Computed values

compound & space group & case & method & remark & result & experiment \\
\hline
W6CoIr & Pm-3 & - & PET-OMat-S (machine-learned potential) & - & volume per atom 15 Å^3/atom & - \\
CuAl & R$\bar{3}$m, No. 166 & (10$\bar{1}$1) surface, 7.2 Å thin film & EAM (force field) & - & surface energy 1.3 J/m² & - \\
CuCaP & P6$_{3}$/mmc, No. 194 & (11$\bar{2}$0) surface, 4.0 Å thin film & DFT-r2SCAN & - & calculated direct band gap 1.154 eV & - \\
ordered NiSi$_{0.5}$Ge$_{0.5}$ & Pmc2$_{1}$, No. 26 & - & DFT (LDA) & - & DOS near E$_{F}$ (about ±0.4 eV) 0.309 states/eV per atom & - \\
ordered GaP$_{0.25}$As$_{0.75}$ & R3m, No. 160 & germanium-on-gallium substitution (site 4 of 4), in-plane biaxial strain of -0.5%, (0001) orientation (pseudocubic {111}), 1-in-16 substitution & DFT-PBE & doubtful & substitutional energy 1.2 eV & - \\
PdCo$_{3}$Ge$_{4}$ & C2/m, No. 12 & (100) surface, 11.6 Å thin film & DFT-PBE & - & surface energy 1.7 J/m² & - \\
TiO$_{2}$ (titanium dioxide) & P3$_{1}$21, No. 152 & neutral missing titanium atom, O-rich limit, 27-atom supercell & DFT-PBEsol & doubtful: it includes the strain energy of another functional's geometry & formation enthalpy 5.2 eV & - \\
La$_{2}$Sb & I4/mmm, No. 139 & arsenic-on-antimony substitution, 1-in-10 replacement & DFT-r2SCAN & - & DOS near E$_{F}$ (about ±0.4 eV) 1.084 states/eV per atom & - \\
Pt2GeSi & P21/c & (001) surface, 3.7 Å film & PET-OMAD-S (machine-learned potential) & - & surface energy 1.1 J/m² & - \\
Si$_{2}$CGe & R3m, No. 160 & (11$\bar{2}$0) surface, 7.0 Å thin film & PET-MAD-S 1.6 (machine-learned potential) & - & surface energy 1.3 J/m² & - \\
Ni$_{2}$HfCaC$_{2}$ & P$\bar{4}$m2, No. 115 & neutral missing hafnium atom, simulation box of 24 atoms & DFT (LDA) & - & DOS near E$_{F}$ (about ±0.4 eV) 0.452 states/eV per atom & - \\
α-antimony telluride & - & free-standing 2D crystal, 2L & PBE+D3(BJ) & - & ionization potential 4.6 eV & - \\
TiSiC$_{2}$ & R3m, No. 160 & phosphorus-on-carbon substitution (next to 1 Si and 3 Ti), 1-in-14 replacement & HSEsol & - & calculated largest eigenvalue gap in the neighborhood of the Fermi level 1.455 eV; calculated HOMO-LUMO gap 0.000 eV & - \\
sphalerite-type cadmium selenide & - & (110) surface, 17.2 Å thin film & HSE06@PBE & - & calculated energy band gap 1.8 eV & bulk CdSe (sphalerite, F-43m): band gap 1.7 eV (300 K, direct) \\
Al$_{4}$NiPtCo$_{2}$ & P4/mmm, No. 123 & - & DFT-PBEsol & - & lowest zone-center optical phonon frequency (negative if imaginary) 71.89 cm⁻¹ & - \\
WCu$_{2}$S$_{2}$Se$_{2}$ & Cmm2, No. 35 & free-standing 2D crystal, 2L & PET-MAD-S 1.6+D3(BJ) (machine-learned potential) & - & cleavage energy 0.4 J/m² & - \\